Mg2Si (space group Fm-3m) / DFT (LDA) (remark: doubtful: the gap is so narrow that the bands may be crossed or inverted) / calculated Eg: 0.1 eV [measured: band gap = 0.77 eV (cubic)]
MgCdHfO4 (space group Imma) / evGW@r2SCAN / calculated Eg: 5.0 eV
ZnO, strained +0.75% in shear between [112̄0] and [11̄00] / DFT (LDA) / calculated Eg: 0.8 eV [measured: unstrained ZnO (P63mc): band gap = 3.3 eV (298 K)]
ordered MgTe₀.₂Se₀.₈ (space group Immm, orthorhombic), +2% isotropic strain within the (100) plane / GW (G₀W₀@r2SCAN) / calculated Eg: 1.8 eV
Pb₅ZnSe₆ (space group C2/m, monoclinic), uniaxial strain ε = +1% along [001] / DFT-HSE06 / calculated Eg: 1.1 eV
Pd5Ni7 (space group Cmmm), on the lattice of Co5Ni7 / DFT-r2SCAN / calculated Eg: 0.0 eV
ZnSnSSe (space group P6₃mc, hexagonal), -1% isotropic strain within the (0001) plane / GLLB-SC / calculated Eg: 1.5 eV
Ce2AgAuSi2 (space group P3m1), -3% uniaxial strain along [1-100] / DFT-PBEsol / calculated Eg: 0.0 eV
ordered Ir₂Mg₀.₅Zn₀.₅Al (space group I4/mmm, tetragonal) / DFT-HSE06 / calculated Eg: 0.0 eV
Mn₃NP (space group Cmcm, orthorhombic), spins antiparallel between neighbouring (100) planes / DFT-HSE06 / calculated Eg: 0.0 eV
HfTeSe₄ (space group C2/m, monoclinic) / HSE03 / calculated Eg: 0.9 eV
paraelectric LiNbO₃ / r2SCANh / calculated Eg: 3.8 eV [measured: LiNbO3 (R3c): optical gap = 3.9 eV (single crystal)]
orthorhombic SrSnO₃ (space group Pnma, orthorhombic), strained +3.6% in shear between [001] and [010] / evGW0@r2SCAN / calculated Eg: 4.1 eV [measured: SrSnO3 (Pnma): optical gap = 3.88 eV (298 K, direct allowed, undoped sample, UV-visible absorption)]
C14H14N4O4 (space group P-1), -1.5% biaxial strain in the (001) plane / r2SCAN+D3(BJ) / calculated Eg: 2.0 eV
Bi₂Ge₂S₇ (space group C2/m, monoclinic) / DFT-HSE06 / calculated Eg: 1.2 eV
InMnVCl6 (space group P312) / DFT-PBEsol / calculated Eg: 0.0 eV
Cr₂Hf₂C₃ (space group R3m, rhombohedral), -1% isotropic strain within the (101̄0) plane / DFT-PBEsol / calculated Eg: 0.0 eV
Sr₄Bi₃SbO₁₄ (space group C2/m, monoclinic) / DFT-HSE06 / calculated Eg: 1.6 eV
ordered MgSe₀.₁₂₅Te₀.₈₇₅ (space group Pmm2, orthorhombic), ε = +4.5% along [010], all other strain components zero / DFT-HSE06 / calculated Eg: 2.8 eV
AlNbO₄ (space group Cmcm, orthorhombic), lattice parameters set to AlVO₄ values / DD-RSH-CAM / calculated Eg: 6.6 eV
C12H24N2S2 (space group P-1), at 3 GPa / DFT (LDA) / calculated Eg: 1.8 eV
AtIBr₂ (space group Cmc2₁, orthorhombic) / rVV10 / calculated Eg: 0.5 eV
CaLa₂O₄ (space group Fd3̄m, cubic) / sX-LDA / calculated Eg: 5.0 eV
Hf5Os4Co (space group P4/mmm) / HSEsol / calculated Eg: 0.0 eV
ordered Cd₀.₇₅Hg₀.₂₅S (space group Amm2, orthorhombic), -0.75% isotropic strain within the (010) plane / DD-PBE0 / calculated Eg: 1.6 eV
RbCdCO₃H (space group P6̄m2, hexagonal), lattice parameters set to KCdCO₃H values / r2SCAN+D3(BJ) / calculated Eg: 1.9 eV
Cd₃CaO₄ (space group Cmmm, orthorhombic) / DFT-HSE06 / calculated Eg: 1.6 eV
Cs₂TeCl₄I₂ (space group I4/m, tetragonal) / DFT-PBEsol / calculated Eg: 1.7 eV
Pb₅SO₈ (space group P2₁/c, monoclinic), -1% isotropic strain within the (001) plane / GW (G₀W₀@PBE) / calculated Eg: 3.1 eV
MnB₄ (space group Immm, orthorhombic), +0.5% isotropic strain within the (001) plane / PBEsol+DMFT / calculated Eg: 0.0 eV
CO2-III (space group Cmce), +1.2% uniaxial strain along [100] / GLLB-SC / calculated Eg: 11.3 eV
RbFeGaF₆ (space group P312, trigonal), strained +2.4% in shear between [0001] and [11̄00] / PBEsol+DMFT / calculated Eg: 4.0 eV